Computed values

Mg2Hg2S3Se in Cmm2; hybrid DFT (HSE06); volume: 25.1 Å³/atom